Simulation summary

MgSc2SnN4 [I4/mmm] / r²SCAN / shear modulus: 145 GPa / elastic modulus: 349 GPa
Pt2GeSi [P21/c] / r²SCAN / shear modulus: 68 GPa / elastic modulus: 180 GPa
La2CrO6 [C2/c] / r²SCAN / shear modulus: 37 GPa / elastic modulus: 100 GPa
LiZr3Zn2N (lithium zirconium zinc nitride) [Fd-3m, no. 227] / r²SCAN / shear modulus: 68 GPa / elastic modulus: 171 GPa